Calculated properties

triclinic MgCu3Zn9 (space group #2) | vdW-DF-C09 | density of states N(E) averaged over approximately E_F ± 0.4 eV 0.274 states/eV per atom
trigonal TaFeB (space group #157) | GGA-PBEsol | lattice parameter along the a axis 5.913 Å | cell length c 3.172 Å
monoclinic SnGe4STe2Se2 (space group #6) | HSE06 (remark: doubtful: it includes the strain energy of another functional's geometry) | ΔH_mix relative to SnGe4SSe4 (R3m) and SnGe4STe4 (R3m) 10.76 meV per atom
VWN2 (space group P3m1), Ti substituting for V (site 3 of 3), 1 in 12 | HSE06 | substitution energy -1.37 eV